Simulation summary

Au8 Pd1 Rh6 Ru9 [#189], (0001) surface, slab: large by DFT (r2SCAN) -> DFT-r2SCAN adsorption energy of atomic hydrogen -0.01 eV, r2SCAN E$_{ad}$(OOH) 4.40 eV, E$_{ads}$(H) − E$_{ads}$(OOH) (r²SCAN) -4.40 eV
Au1 Pt3 [#160], (0001) surface, slab: large by DFT (r2SCAN) -> DFT-r2SCAN adsorption energy of atomic hydrogen -0.48 eV, DFT-r2SCAN adsorption energy of atomic sulfur -0.74 eV, difference in adsorption energies (H minus S) at the r²SCAN level 0.26 eV
Hf1 N3 Ti2 [#139], (001) surface by DFT (r2SCAN) -> DFT-r2SCAN adsorption energy of atomic hydrogen -0.28 eV
O1 Si1 Zr1 [#129], (101) surface, slab: large by DFT (r2SCAN) -> DFT-r2SCAN adsorption energy of atomic hydrogen -1.09 eV
Fe1 Ga3 Mn2 [#123], (103) surface, slab: large by DFT (r2SCAN) -> DFT-r2SCAN adsorption energy of atomic hydrogen -0.31 eV
NiAs-type VTe, (10-11) surface, slab: large by DFT (r2SCAN) -> DFT-r2SCAN adsorption energy of atomic hydrogen 0.21 eV
Rh2 Sc5 [#15], (111) surface by DFT (r2SCAN) -> DFT-r2SCAN adsorption energy of atomic hydrogen -0.94 eV
Cs1 Pt4 Si4 [#87], (110) surface, slab: large by DFT (r2SCAN) -> DFT-r2SCAN adsorption energy of atomic hydrogen -0.89 eV, r2SCAN E$_{ad}$(CO) -1.59 eV, E$_{ads}$(H) − E$_{ads}$(CO) (r²SCAN) 0.70 eV
Ba4 La12 Ni16 Sb3 Sn29 [#35], (001) surface, slab: large by DFT (r2SCAN) -> DFT-r2SCAN adsorption energy of atomic hydrogen -0.21 eV, r2SCAN E$_{ad}$(CO) -0.35 eV, E$_{ads}$(H) − E$_{ads}$(CO) (r²SCAN) 0.15 eV
Cu4ScSe4 [P-3m1], (0001) surface, slab: large by DFT (r2SCAN) -> DFT-r2SCAN adsorption energy of atomic hydrogen 0.14 eV, r2SCAN E$_{ad}$(CO) -0.52 eV, E$_{ads}$(H) − E$_{ads}$(CO) (r²SCAN) 0.67 eV
Hf6 N12 Sc5 [#12] by DFT (r2SCAN) -> DFT-r2SCAN adsorption energy of atomic hydrogen -0.34 eV
Ir5 Po2 Rh2 Sn6 [#164], (0001) surface, slab: large by DFT (r2SCAN) -> DFT-r2SCAN adsorption energy of atomic hydrogen 0.44 eV, DFT-r2SCAN adsorption energy of atomic oxygen 2.19 eV, difference in adsorption energies (H minus O) at the r²SCAN level -1.75 eV
WC-type ZrTe, (21-31) surface, slab: large by DFT (r2SCAN) -> DFT-r2SCAN adsorption energy of atomic hydrogen -0.95 eV, DFT-r2SCAN adsorption energy of atomic nitrogen -2.40 eV, difference in adsorption energies (H minus N) at the r²SCAN level 1.45 eV
Ge1 N2 Ti4 [#63], (130) surface by DFT (r2SCAN) -> DFT-r2SCAN adsorption energy of atomic hydrogen -1.33 eV
Mn1 Sn1 [#191], (0001) surface, slab: large by DFT (r2SCAN) -> DFT-r2SCAN adsorption energy of atomic hydrogen -0.43 eV, r2SCAN E$_{ad}$(CO) -1.30 eV, E$_{ads}$(H) − E$_{ads}$(CO) (r²SCAN) 0.87 eV
N6 Ta5 [#193] by DFT (r2SCAN) -> DFT-r2SCAN adsorption energy of atomic hydrogen -1.15 eV
Cu9O2 [P-4m2], (001) surface, slab: large by DFT (r2SCAN) -> DFT-r2SCAN adsorption energy of atomic hydrogen -0.50 eV, DFT-r2SCAN adsorption energy of atomic oxygen 2.01 eV, difference in adsorption energies (H minus O) at the r²SCAN level -2.51 eV
Pt2TlIn [P-6m2], (10-10) surface, slab: large by DFT (r2SCAN) -> DFT-r2SCAN adsorption energy of atomic hydrogen -0.50 eV, DFT-r2SCAN adsorption energy of atomic sulfur -0.28 eV, difference in adsorption energies (H minus S) at the r²SCAN level -0.22 eV
Ga2 N2 Ta3 [#187], (0001) surface, slab: large by DFT (r2SCAN) -> DFT-r2SCAN adsorption energy of atomic hydrogen -0.64 eV
C10 Mo13 [#71], (001) surface, slab: large by DFT (r2SCAN) -> DFT-r2SCAN adsorption energy of atomic hydrogen 0.11 eV, r2SCAN E$_{ad}$(CO) -0.94 eV, E$_{ads}$(H) − E$_{ads}$(CO) (r²SCAN) 1.05 eV
Co1 Cu6 Ni8 [#164], (0001) surface, slab: large by DFT (r2SCAN) -> DFT-r2SCAN adsorption energy of atomic hydrogen -0.28 eV, DFT-r2SCAN adsorption energy of atomic sulfur -1.19 eV, difference in adsorption energies (H minus S) at the r²SCAN level 0.92 eV
Cu1 Hf1 Si1 [#62], (210) surface, slab: large by DFT (r2SCAN) -> DFT-r2SCAN adsorption energy of atomic hydrogen -0.57 eV
In1 Ni3 Pt6 Sb6 Sn2 [#189], (11-20) surface by DFT (r2SCAN) -> DFT-r2SCAN adsorption energy of atomic hydrogen -0.50 eV, DFT-r2SCAN adsorption energy of atomic sulfur -0.39 eV, difference in adsorption energies (H minus S) at the r²SCAN level -0.11 eV
Bi2 Ni1 Pb2 [#100], (001) surface, slab: large by DFT (r2SCAN) -> DFT-r2SCAN adsorption energy of atomic hydrogen 0.35 eV
Hg3 Mg5 [#193], (10-12) surface, slab: large by DFT (r2SCAN) -> DFT-r2SCAN adsorption energy of atomic hydrogen 0.01 eV
Mo3 S5 Se5 Te2 Ti3 [#8], (001) surface, slab: large by DFT (r2SCAN) -> DFT-r2SCAN adsorption energy of atomic hydrogen 0.32 eV, r2SCAN E$_{ad}$(OOH) 5.07 eV, E$_{ads}$(H) − E$_{ads}$(OOH) (r²SCAN) -4.75 eV
Ir9 O1 [#59], (001) surface, slab: large by DFT (r2SCAN) -> DFT-r2SCAN adsorption energy of atomic hydrogen -1.03 eV, r2SCAN E$_{ad}$(CH$_{3}$) 0.03 eV, E$_{ads}$(H) − E$_{ads}$(CH$_{3}$) (r²SCAN) -1.06 eV
W2Ge3Si [P-4m2], (001) surface, slab: large by DFT (r2SCAN) -> DFT-r2SCAN adsorption energy of atomic hydrogen -0.24 eV, DFT-r2SCAN adsorption energy of atomic chlorine -0.86 eV, difference in adsorption energies (H minus Cl) at the r²SCAN level 0.62 eV
Pd6B [C2], (001) surface by DFT (r2SCAN) -> DFT-r2SCAN adsorption energy of atomic hydrogen -0.78 eV, DFT-r2SCAN adsorption energy of atomic oxygen 0.89 eV, difference in adsorption energies (H minus O) at the r²SCAN level -1.67 eV
Hf4 N2 Zn1 [#63], (130) surface by DFT (r2SCAN) -> DFT-r2SCAN adsorption energy of atomic hydrogen -1.37 eV
Heusler Au$_{2}$CuAl, (110) surface by DFT (r2SCAN) -> DFT-r2SCAN adsorption energy of atomic hydrogen 0.05 eV, r2SCAN E$_{ad}$(CO) -0.81 eV, E$_{ads}$(H) − E$_{ads}$(CO) (r²SCAN) 0.87 eV
Ni2CuZn4 [I4/mmm], (001) surface, slab: large by DFT (r2SCAN) -> DFT-r2SCAN adsorption energy of atomic hydrogen 0.19 eV, DFT-r2SCAN adsorption energy of atomic sulfur -1.37 eV, difference in adsorption energies (H minus S) at the r²SCAN level 1.56 eV